Computed values

| crystal | space group | system | experiment | method | remark | result |
|---|---|---|---|---|---|---|
| Rb2PdH2 | I4/mmm | (001) surface, 6.3 Å film | - | DFT-PBEsol | - | calculated band gap 1.12 eV |
| MnCu2In | Fm-3m | - | a = 6.18 Å (L2_1), density = 8.24 g/cm³ (Heusler) | DFT (r2SCAN) | - | length of lattice vector a 6.168 Å; D$_{calc}$ 8.401 g/cm³; avg. NN distance r$_{NN}$ 2.671 Å; shortest interatomic contact 2.671 Å |
| AgZn$_4$ | C2/m | (001) slab, 11.0 Å thick | - | HSE12s | - | calculated band gap 0.00 eV |
| Rh$_4$Sc$_2$SnZn | R$\bar{3}$m | - | - | DFT (r2SCAN) | - | length of lattice vector a 4.444 Å; lattice parameter c 21.80 Å |
| Ni$_7$Si$_3$ | C2/m | - | - | DFT (r2SCAN) | - | formation energy from the elements -0.47 eV atom⁻¹ |
| vanadium(IV) oxide | C2/m | - | VO2 (distorted TiO2 type, P21/c): formation enthalpy = -718 kJ/mol | hybrid DFT (HSE06) | - | formation energy from the elements -2.51 eV atom⁻¹ |
| Al$_6$Co$_5$Ru | Cmmm | (010) slab, 18.1 Å thick | - | DFT (r2SCAN) | - | avg. NN distance r$_{NN}$ 2.440 Å; slab thickness between the outermost nuclei 16.31 Å; shortest interatomic contact 2.385 Å |
| CrIr4 | - | (110) film, about 8 Å thick ({210} on the underlying cubic axes), with Au for the outermost Ir | - | DFT (r2SCAN) | doubtful | electron work function 5.01 eV |
| WCr3 | P4/mmm | - | - | DFT (r2SCAN) | doubtful | electronic density of states near the Fermi level (within about 0.4 eV) 0.269 states/eV per atom; spin polarisation near the Fermi level -19.99 %; maximum local spin moment 2.537 Bohr magnetons |
| Na2PtI6 | R-3 | sheet, 1 layer | - | optB86b-vdW | - | E$_{vac}$ − E$_{VBM}$ 6.43 eV |
| TiNbZnSn | Pmmm | Pb substituting for Sn, 1 in 8 | - | vdW-DF2 | - | electronic density of states near the Fermi level (within about 0.4 eV) 0.547 states/eV per atom |
| Cu$_2$La$_3$Zn | P4/mmm | (110) slab, 10.3 Å thick | - | hybrid DFT (HSE06) | - | electronic density of states near the Fermi level (within about 0.2 eV) 0.812 states/eV per atom |
| Sn$_4$Sr$_3$Zn$_2$ | C2/m | aluminum-for-tin substitution (3-fold site), 1 out of 12 | - | PET-OMat-S (machine-learned potential) | - | substitutional energy 0.62 eV |
| BaCu | R$\bar{3}$m | (11$\bar{2}$0) slab, 6.6 Å thick | - | DFT (r2SCAN) | - | calculated band gap 0.00 eV |
| GaIn$_5$P$_2$Sb$_4$ | Pmm2 | tin-for-indium substitution (site 4 of 5), 1 out of 10 | - | r2SCAN+D3(BJ) | doubtful: it includes the strain energy of another functional's geometry | substitutional energy 0.87 eV |
| AgMg$_3$Pt$_{12}$ | P4/mmm | indium-for-magnesium substitution (site 1 of 2), 1 out of 6 | - | r2SCAN+SOC | - | electronic density of states near the Fermi level (within about 0.4 eV) 0.749 states/eV per atom |
| MoTa$_7$ | Pmmm | vanadium-for-tantalum substitution (site 4 of 5), 1 out of 28 | - | DFT (r2SCAN) | - | electronic density of states near the Fermi level (within about 0.4 eV) 1.121 states/eV per atom |
| Fe$_2$IrZr$_3$ | P4/mmm | - | - | hybrid DFT (HSE06) | - | magnetic moment 0.40 μB/atom |
| PdPt$_3$Se$_8$ | - | ultrathin sheet | - | MS1 | - | E$_{vac}$ − E$_{VBM}$ 5.72 eV |
| IrPd$_{10}$Zn$_5$ | Immm | - | - | DFT (r2SCAN) | - | electronic density of states near the Fermi level (within about 0.4 eV) 0.725 states/eV per atom |
| Ta$_2$W$_3$ | R$\bar{3}$m | (10$\bar{1}$1) slab, 15.0 Å thick | - | vdW-DF-cx | - | electron work function 3.21 eV |
| AsCaGeRu$_2$ | I4mm | - | - | SevenNet-l3i5 (machine-learned potential) | - | cell volume per atom 18.6 A^3/atom |
| Cl$_2$NbSe$_2$ | P$\bar{1}$ | ultrathin sheet, 1 layer thick | - | BEEF-vdW | - | calculated band gap 1.27 eV |
| BiLa$_2$O$_5$ | P1 | neutral vacancy on the oxygen sublattice (site 4 of 5), periodic cell with 32 atoms | - | hybrid DFT (HSE06) | - | average displacement of first-nearest-neighbor atoms away from the defect site 0.168 Å; max. displacement of host atoms 0.823 Å |